Calculated properties

Calculations on Cl1 Lu1 O4 Sb2 (P4/mmm, tetragonal) with r²SCAN yield a mean atomic volume of 15.3 Å³/atom. Calculations on 0.15% Y-doped Cu with 60 nm grains and Σ5(100) twist GBs with GGA-PBE yield an activation energy for host-metal diffusion in the solute-covered grain boundary of 0.920 eV and a segregation energy E_seg of -1.55 eV. Calculations on 10^20.7 cm⁻³ Al-doped 4H-SiC from growth at 2200 °C and anion share 0.7 with r2SCAN (remark: in holes, at the solubility limit) yield a common logarithm of the doping limit per cubic centimetre of 20.61. Calculations on SrFe2As2 (strontium iron arsenide) (I4/mmm, tetragonal) with r²SCAN yield a formation energy from the elements of -0.64 eV/atom. With learned potential, on a structure that it relaxed and DFT didn't, we obtain for the Cu1 Ge2 Hf1 (112) surface (P4/nmm, tetragonal) a MLIP adsorption energy of H (MLIP-relaxed structure, no DFT relaxation) of -0.55 eV, an E_ads of CH3 (MLIP energy and geometry, no DFT relaxation) of 0.40 eV and an E_ads(H) − E_ads(CH3) (ML potential energies and geometry, not DFT-relaxed) of -0.94 eV. Calculations on a H interstitial (H_i) in Al1 Ni1 Y1 (P-62m, hexagonal) with r²SCAN yield a single-atom hydrogen binding energy in the host of 0.69 eV, an effective volume of one added hydrogen atom of 3.2 Å^3 and a total magnetic moment of the cell with one extra H atom relative to the pristine cell of 0.00 Bohr magnetons. Calculations on the K2 Nb1 Te8 Zr11 (001) surface (Cmmm, orthorhombic) with r²SCAN yield a surface energy per unit area of 0.23 J m⁻². Calculations on C2 N6 Ta2 Ti5 (P1, triclinic) with a learned potential, which relaxed it where DFT didn't yield a relaxed volume (MLIP only) of 10.28 Å³/atom, a formation energy of the structure optimised solely with a machine-learnt potential of -1.370 eV/atom and a distance to the convex hull for the structure optimised solely with a machine-learnt potential of 95 meV atom⁻¹. With GGA-PBE, we obtain for Cs1 P2 Tc2 (I4/mmm, tetragonal) (no spin) a ρ_calc of 5.64 g/cm^3, a crystal binding energy relative to isolated atoms of 4.71 eV/atom and a D(EF) of 0.90 per eV per atom. With r²SCAN, we obtain for C1 Co2 Hf1 Si1 (Cmcm, orthorhombic) a mean atomic volume of 11.8 Å³/atom. Calculations on Ca1 F4 Mg1 (C2/c, monoclinic) with r²SCAN yield a formation energy from the elements of -4.02 eV/atom. With PBEsol, we obtain for Si: the Si(001) surface with 1 N and 3 H added, structure 906f88 a relative energy (starting structure = 0) of 0.69 eV.